DFT results

Within PBEsol ΔSCF on r2SCAN geometries, a Zr atom (bonded to 7 O at 2.05 to 2.34 Å; 3.5 Å from the defect's centre; 3.2 Å into the monoclinic ZrO2(010) from the electrode's outer plane) at Y on Zr's site (2.9 Å into the monoclinic ZrO2(010) from the electrode's outer plane) in a stack of monoclinic ZrO2(010) sandwiched between TiN(001) electrodes with an excess of 5.5 O atoms/nm² (remark: atoms' shifts narrowly missed their lab check; one small model of the interface; a final state screened by an electron from the metal, up to 1 eV under the poorly screened one; the oxide's binding energies are probably too high) is found to have a shift in Zr 3d core-electron binding energy (CEBE) on going from ZrF4 gas (vacuum-level zero) to the solid (Fermi-level zero) of -8.94 eV.